{"compound": "Sc2AuIn", "space_group": "P4/mmm", "method": "r2SCAN+SOC", "density of states within about 0.2 eV of the Fermi level [states/eV per atom]": 0.670}
{"compound": "TiZrGe", "space_group": "P4/nmm, #129", "system": "using the TiVGe cell parameters", "method": "MS0", "remark": "doubtful: the average over energy may be far from the value at the Fermi level itself, and can even change the other way", "density of states within about 0.2 eV of the Fermi level [states/eV per atom]": 0.517}
{"compound": "TiHfN2", "space_group": "R-3m", "method": "WC", "density of states within about 0.2 eV of the Fermi level [states/eV per atom]": 0.400, "mean Fermi velocity [10⁵ m/s]": 6.403}
{"compound": "niobium gallium carbide MAX phase", "space_group": "P63/mmc, #194", "method": "DFT-LDA", "density of states within about 0.2 eV of the Fermi level [states/eV per atom]": 0.416}
{"compound": "PtAg2Cu", "space_group": "Cmmm, #65", "method": "DFT-LDA", "density of states within about 0.2 eV of the Fermi level [states/eV per atom]": 0.327, "mean Fermi velocity [10⁵ m/s]": 8.074}
{"compound": "CGeSi4", "space_group": "P3m1, #156", "method": "rMGGAC", "density of states within about 0.2 eV of the Fermi level [states/eV per atom]": 0.048}
{"compound": "LaNiCuGa", "space_group": "R3m, #160", "method": "GGA-PBEsol", "density of states within about 0.2 eV of the Fermi level [states/eV per atom]": 0.712, "mean Fermi velocity [10⁵ m/s]": 3.877, "shear modulus (Hill average) [GPa]": 34.00, "Young's modulus (Hill average) [GPa]": 90.38, "elastic constant C11 [GPa]": 162.7, "elastic constant C12 [GPa]": 71.56}
{"compound": "MgPd2Ag3", "space_group": "P6/mmm, #191", "method": "GGA-PBEsol", "density of states within about 0.2 eV of the Fermi level [states/eV per atom]": 0.294, "shear modulus (Hill average) [GPa]": 42.32, "Young's modulus (Hill average) [GPa]": 112.7, "elastic constant C11 [GPa]": 162.2, "elastic constant C12 [GPa]": 90.31, "elastic constant C13 [GPa]": 69.80}